r2SCAN run on (110) Ti4MoCo3 surface (P4/mmm), 10.7 Å film finished: density of states within about 0.2 eV of the Fermi level = 0.760 states/eV per atom
HSE06 run on TiTa2W2Mo4 (C2/m) finished: density of states within about 0.2 eV of the Fermi level = 0.474 states/eV per atom
PBEsol+SOC run on ScFeIrRh (F-43m) finished: density of states within about 0.2 eV of the Fermi level = 0.661 states/eV per atom, largest spin moment on one atom = 3.180 μB, largest orbital moment on one atom, in size = 0.102 μB
BLYP run on (11-20) Y2Cu6Al surface (P-3m1), 10.7 Å film finished: density of states within about 0.2 eV of the Fermi level = 0.599 states/eV per atom
HSE06 run on (110) MgIr4 surface (I4/m), 4.3 Å film finished: density of states within about 0.2 eV of the Fermi level = 0.550 states/eV per atom
OFR2 run on Ni4Au2Sn7, film with its surfaces parallel to the (001) planes, about 8 Å thick (on the ordered crystal's own axes), with In for the outermost Sn finished: density of states within about 0.2 eV of the Fermi level = 0.617 states/eV per atom
r2SCAN run on (100) HfNb4N5 surface (I4/m), 14.1 Å film finished: density of states within about 0.2 eV of the Fermi level = 0.299 states/eV per atom
PBEsol run on elemental tin, film with its surfaces parallel to the (110) planes, about 8 Å thick, with Ge for the outermost Sn (remark: doubtful) finished: density of states within about 0.2 eV of the Fermi level = 0.491 states/eV per atom
HSE06 run on Hf2Cu2Ga (P4/mbm) finished: density of states within about 0.2 eV of the Fermi level = 0.402 states/eV per atom
HSE06 run on Au2AgZn (P4/mmm), (110) surface, 6.3 Å film (remark: doubtful) finished: density of states within about 0.2 eV of the Fermi level = 0.218 states/eV per atom
r2SCAN run on CoPdCuSn (P3m1) finished: density of states within about 0.2 eV of the Fermi level = 0.627 states/eV per atom, mean Fermi velocity = 1.843 10⁵ m/s
r2SCAN run on WMo4Ge10 (Fmmm), (001) surface, 11.7 Å film finished: density of states within about 0.2 eV of the Fermi level = 0.607 states/eV per atom
LDA run on (10-10) argentous fluoride surface (P6_3/mmc), 7.9 Å film finished: density of states within about 0.2 eV of the Fermi level = 0.217 states/eV per atom
HSE06 run on FeCo3Pd2 (P-3m1) finished: density of states within about 0.2 eV of the Fermi level = 0.463 states/eV per atom, spin polarisation near the Fermi level = -53.68 %, largest spin moment on one atom = 3.245 μB
HSE06 run on (100) HfZrCoSi2 surface (I-4m2), 3.8 Å film finished: density of states within about 0.2 eV of the Fermi level = 0.218 states/eV per atom, spin polarisation near the Fermi level = 14.87 %, largest spin moment on one atom = 1.635 μB
PBEsol run on (110) Fe3Co2Pd surface (P4/mmm), 3.8 Å film finished: density of states within about 0.2 eV of the Fermi level = 0.817 states/eV per atom, spin polarisation near the Fermi level = -57.52 %, largest spin moment on one atom = 2.981 μB
WC run on (110) Ti2Ni3Si4 surface (Cmce), 7.0 Å film finished: density of states within about 0.2 eV of the Fermi level = 0.548 states/eV per atom
WC run on (100) AuCu2NiSn2 surface (C2/m), 19.5 Å film finished: density of states within about 0.2 eV of the Fermi level = 0.414 states/eV per atom
PBEsol run on Zr3AlN (Cmcm) finished: density of states within about 0.2 eV of the Fermi level = 0.627 states/eV per atom
r2SCAN run on (11-20) RuCo2Ni surface (R3m), 7.6 Å film finished: density of states within about 0.2 eV of the Fermi level = 0.967 states/eV per atom, spin polarisation near the Fermi level = -34.98 %, largest spin moment on one atom = 2.122 μB
r2SCAN run on Mg2Ir3Sb, film with its surfaces parallel to the (10-10) planes, about 8 Å thick (on the ordered crystal's own axes), with In for the outermost Mg finished: density of states within about 0.2 eV of the Fermi level = 0.344 states/eV per atom
PBEsol run on (100) PdAu4Ag3 surface (I4/mmm), 10.1 Å film finished: density of states within about 0.2 eV of the Fermi level = 0.276 states/eV per atom
PBEsol+SOC run on (100) SrPt2CuGa surface (I-4m2), 6.3 Å film (remark: doubtful) finished: density of states within about 0.2 eV of the Fermi level = 0.374 states/eV per atom
PBEsol run on CaZnAl (Imm2) finished: density of states within about 0.2 eV of the Fermi level = 0.431 states/eV per atom, shear modulus (Hill average) = 38.14 GPa, Young's modulus (Hill average) = 92.51 GPa, Poisson's ratio (Hill average) = 0.213, longitudinal speed of sound in a polycrystal = 5.474 km/s, transverse speed of sound in a polycrystal = 3.306 km/s